DFT results

α-quartz O2Si [P3221], nearest-neighbor H(i)–S(O) pair, charge 0, spin 1/2, about C1 symmetry, nucleus: Si with 3 O at 1.60 to 1.61 Å and 1 S at 2.09 Å, 2.64 Å from the atom with the most spin by HSE06 (remark: this charge is never the stable one; the isotropic part lacks core polarization) → isotropic hyperfine interaction with the ²⁹Si nucleus -11.5 MHz, ²⁹Si anisotropic hyperfine parameter b (with A∥ = a + 2b) -1.44 MHz
β-Ga2O3 [C2/m], K(Ga), charge -1, spin 1/2, on the Ga site with 6 O at a mean 2.00 Å, about C1 symmetry, nucleus: K with 7 O at 2.29 to 2.99 Å, part of the defect, 2.35 Å from the atom with the most spin by DD-PBE0 on HSE06 geometries (remark: this charge is never the stable one) → e²qQ/h of ³⁹K 7.70 MHz, Voronoi spin population of the atom 0.025 electrons
elementary step SiHF3* → SiF3* + H* on the Si-terminated (210) surface of HfSi (cell with b < c < a) by RPBE//rev-vdW-DF2 (remark: not checked against measurements) → energy of reaction with all species adsorbed separately 0.04 eV
β-Si3N4(10-10) after exchange of 3.0 N/nm² for Br at a Br:N ratio of 3:1, starting from the bare surface, 1.32 nm² cell by RPBE//r2SCAN+rVV10 (remark: a rebuilt layer, which a real surface needn't reach; this coverage is unstable against its neighbours, or a lower structure was missed) → E_vac(modified) − E_vac(unmodified), each relative to the potential deep in the slab -0.19 eV